{"formula": "Sc2ON", "sg": "R-3m, rhombohedral", "xc": "DFT-PBEsol", "electron-phonon resistivity at 300 K along the direction of highest conductivity [μΩ-cm]": 9.68, "maximum-to-minimum directional resistivity ratio": 1.25, "phonon-limited electrical resistivity at 77 K from the Ziman formula [μΩ-cm]": 0.31, "temperature coefficient of the phonon-limited resistivity at 300 K [% per K]": 0.50, "Drude scattering time τ at 300 K [fs]": 13.7, "unscreened plasma energy ħω_p calculated with the PBEsol functional [eV]": 5.87}
{"formula": "YMgPd2As2", "sg": "P6_3/mmc, hexagonal", "xc": "PBEsol with the coupling to phonons", "Sommerfeld coefficient [mJ/(mol K²)]": 5.59}
{"formula": "hexagonal ZnIn2S4", "sg": "P3m1, trigonal", "xc": "r2SCAN with independent particles and r2SCAN's gap, where absorption reaches 1 per μm", "threshold energy hν for an absorption coefficient of 1 per micron [eV]": 1.17}
{"formula": "ScBC", "sg": "P-6m2, hexagonal", "case": "compare: mixture", "xc": "BEEF-vdW against the same mixture", "ΔE vs. competing-phase mixture (BEEF-vdW) [meV atom⁻¹]": 22}
{"formula": "LiBiCl4", "sg": "P-1, triclinic", "xc": "r2SCAN+rVV10", "formation energy from the elements [eV atom⁻¹]": -1.51}
{"formula": "Ba2YPaO6", "sg": "Fm-3m, cubic", "xc": "DFT-r2SCAN", "magnetic moment per atom [μ_B/atom]": 0.00}
{"formula": "ordered CeGe0.5Si1.5", "sg": "P-6m2, hexagonal", "xc": "DFT-PBE", "magnetic moment per atom [μ_B/atom]": 0.00}
{"formula": "GeTe", "sg": "Cmc2_1, orthorhombic", "xc": "DFT-HSE06", "calculated minimum vertical gap between the valence and conduction bands [eV]": 0.86}
{"formula": "YbAuCd", "sg": "P-62m, hexagonal", "xc": "PET-OMat, Reuss's bound at 300 K (on a structure that the potential relaxed and DFT didn't)", "Reuss-averaged bulk modulus BR at 300 K (ML potential) [GPa]": 53}
{"formula": "HfTaH4", "sg": "I4_1/amd, tetragonal", "xc": "DFT-r2SCAN", "ρ [g/cm^3]": 12.38, "decomposition energy (negative if stable) [meV atom⁻¹]": 32, "E_coh [eV atom⁻¹]": 4.26, "density of states at the Fermi energy [per eV per atom]": 0.22}
{"formula": "InTiTaO6", "sg": "P4_2nm, tetragonal", "xc": "evGW0 from r2SCAN", "minimum direct band gap (evGW0) [eV]": 4.40}
{"formula": "YAgS2", "sg": "I4_1md, tetragonal", "xc": "DFT-HSE06", "magnetic moment per atom [μ_B/atom]": 0.00}
{"formula": "ScBeSi", "sg": "P6_3/mmc, hexagonal", "xc": "DFT-r2SCAN", "ρ [g/cm^3]": 3.01, "density of states at the Fermi energy [per eV per atom]": 0.41}
{"formula": "ThSn2O4", "sg": "I4/mmm, tetragonal", "xc": "DFT-r2SCAN", "electron band mass [mₑ]": 0.32}
{"formula": "2H-YCuO2", "sg": "P63/mmc", "experimental value": "YCuO2 (phase not stated): optical gap 3.5 eV", "xc": "r2SCAN+rVV10", "calculated band gap [eV]": 2.93}
{"formula": "TiAl", "sg": "Cmcm", "experimental value": "TiAl (L1_0, P4/mmm): cohesive energy 4.51 eV per atom; TiAl (γ, L1_0, P4/mmm): density 3.837 g/cm³", "xc": "DFT-r2SCAN", "ρ [g/cm^3]": 3.80, "E_coh [eV atom⁻¹]": 4.53, "density of states at the Fermi energy [per eV per atom]": 0.716}